When HfTiO4 in Pmmm (+0.75% uniaxial strain along [010]) is calculated with PET-OMat-S (machine-learned potential), the V/N is 12 A^3/atom.